Computed values

| Formula | Space group | Theory | Result |
|---|---|---|---|
| Cu2AlBSe4 | I-4 | r2SCAN shifted to the HSE06 gap | calculated absorption edge offset above Eg 0.15 eV; absorption threshold for vertical transitions at α = 10 μm⁻¹ 3.37 eV; α_dir(589 nm) 0.00 per μm; ideal solar conversion efficiency of a 0.5 micron thick PV cell without phonon-assisted absorption 7.5 % |
| C3W4Y2Zn3 | C2/c | r²SCAN | average Bader charge of Y 1.65 e; average Bader charge of W 0.83 e; average Bader charge of Zn -0.51 e; average Bader charge of C -1.70 e |
| F6NiSrZn | P-31c | r2SCAN+U | Js 0.18 T |
| LaPt4Si12 | Im-3 | r²SCAN | bulk modulus K 142 GPa |
| CuLa2Si3 | Fmmm | r²SCAN | bare plasma frequency ωpl 2.57 eV; root-mean-square Fermi velocity 4.22 ×10⁵ m/s; product of resistivity and mean free path 33.6 ×10⁻¹⁶ Ω m²; smallest intraband plasma frequency 2.46 eV; ωp,max 2.72 eV; ρλ along the most favorable axis 30.6 ×10⁻¹⁶ Ω m² |
| TaCu5Zn4 | P4/mmm | r²SCAN | reflectance at 450 nm 38 %; reflectance at 550 nm 57 %; reflectance at 633 nm 79 %; reflectance at 650 nm 81 % |
| Mg3Ni5O8 | R-3m | r2SCAN+U | electron effective mass in the ab plane 1.7 m_e; electron effective mass along c 1.5 m_e |
| Ge3Sc | Pm-3m | r²SCAN | electric field gradient (EFG) Vzz at scandium nuclei 0.00 ×10²¹ V/m²; electric field gradient (EFG) Vzz at germanium nuclei 10.2 ×10²¹ V/m²; quadrupole asymmetry parameter for germanium 0.00; absolute value of the nuclear quadrupole coupling constant of germanium 48.1 MHz; maximum germanium nuclear quadrupole resonance (NQR) frequency 8.02 MHz |